DFT results

HSE06-D3(BJ) on r²SCAN+rVV10 geometries gives a 5-layer stack of H-MoTe2 in AbA BcB CaC AbA BcB stacking (site letters run upward through the stack, cations lowercase and anions uppercase) (remark: not checked against measurements) an electrostatic potential step (vacuum above minus below) of -212.7 mV and an out-of-plane 2D polarization (positive upward) of -1.883 pC/m.
HSE06-D3(BJ) on r²SCAN+rVV10 geometries gives an antiparallel bilayer of SnS2 on GaS midway between AbbA BaC and AbbA CbA stacking (stacking order: bottom → top, anions: uppercase, in-plane lattices: strained to match) (remark: not checked against measurements) an electrostatic potential step (vacuum above minus below) of -8.8 mV.
rev-vdW-DF2 predicts that a bilayer of MoSSe (S-Mo-Se from the bottom) on MoSe2 in AbA AcA stacking (sites lettered from the bottom, anions in capitals, strained to a common lattice) (remark: not checked against measurements) has an electrostatic potential step (vacuum above minus below) of 665.6 mV.
optB86b-vdW gives a bilayer of α-In2Se3-type Ga2S3 (fourfold side up) on α-In2Se3-type Ga2S3 (fourfold side down) in AbBcA BaCcB stacking (sites lettered from the bottom, anions in capitals) (remark: not checked against measurements) an electrostatic potential step (vacuum above minus below) of 33.8 mV, an interlayer shear mode of rigid layers of 16.1 cm-1, an interlayer breathing mode of rigid layers of 28.8 cm-1 and a mean electrostatic potential at the upper layer's atoms minus the lower's of 31.2 mV.
rev-vdW-DF2 predicts that a bilayer of WSSe (S-W-Se from the bottom) on MoSe2 midway between AbA BcB and AbA CaC stacking (stacking order: bottom → top, anions: uppercase, in-plane lattices: strained to match) (remark: not checked against measurements) has an electrostatic potential step (vacuum above minus below) of 660.3 mV.
HSE06-D3(BJ) on r²SCAN+rVV10 geometries gives a parallel bilayer of MgCl2 on H-MoTe2 in AbA CaB stacking (stacking order: bottom → top, anions: uppercase, in-plane lattices: strained to match) (remark: not checked against measurements) an electrostatic potential step (vacuum above minus below) of 141.9 mV.
rev-vdW-DF2 gives a parallel bilayer of HfSe2 on GaSe in AbbA AbC stacking (stacking order: bottom → top, anions: uppercase, in-plane lattices: strained to match) (remark: not checked against measurements) an electrostatic potential step (vacuum above minus below) of -126.6 mV.
optB86b-vdW predicts that an antiparallel bilayer of CdI2-type ZnCl2 on H-MoTe2 in AbA AcB stacking (stacking order: bottom → top, anions: uppercase, in-plane lattices: strained to match) (remark: not checked against measurements) has an electrostatic potential step (vacuum above minus below) of 84.1 mV.
rev-vdW-DF2 predicts that a parallel bilayer of boron phosphide on MoS2 midway between AbA Bc and AbA Ca stacking (sites lettered from the bottom, anions in capitals, strained to a common lattice) (remark: not checked against measurements) has an electrostatic potential step (vacuum above minus below) of 231.7 mV.
HSE06-D3(BJ) on r²SCAN+rVV10 geometries gives 2L PtS<sub>2</sub> with antiparallel AbC-AcB stacking order (under +2% biaxial strain, stacking listed bottom to top, anions in uppercase) (remark: not checked against measurements) an electrostatic potential step (vacuum above minus below) of 97.4 mV.
rev-vdW-DF2 predicts that 2L SnSe<sub>2</sub> with antiparallel AbC-AcB stacking order (under a normal load of 4 GPa, stacking sequence read from the bottom, uppercase = anion) (remark: not checked against measurements) has an electrostatic potential step (vacuum above minus below) of 55.6 mV, an interlayer shear mode of rigid layers of 29.9 cm-1, an interlayer breathing mode of rigid layers of 48.3 cm-1 and a mean electrostatic potential at the upper layer's atoms minus the lower's of 62.5 mV.
rev-vdW-DF2 gives a parallel bilayer of HfS2 on H-MoTe2 in AbA CaB stacking (stacking order: bottom → top, anions: uppercase, in-plane lattices: strained to match) (remark: not checked against measurements; rough, as the gap is nearly or fully closed) an electrostatic potential step (vacuum above minus below) of -280.8 mV, an interlayer shear mode of rigid layers of 9.3 cm-1 and an interlayer breathing mode of rigid layers of 27.1 cm-1.